First-principles data

## monoclinic SnSi4C2Ge3 (Cm), -2% [001] uniaxial strain
GFN1-xTB (tight binding) results
N(E) within ~0.2 eV of EF: 0.168 states/eV per atom
elastic strain energy: 4.062 meV/atom
axial stress under uniaxial loading (tensile positive): -3.692 GPa

## NaBaHfBiO6 (F-43m), -0.75% uniaxial strain along [110]
CHGNet 0.3.0 (machine-learned potential) results
average volume per atom: 14.8 Å³/atom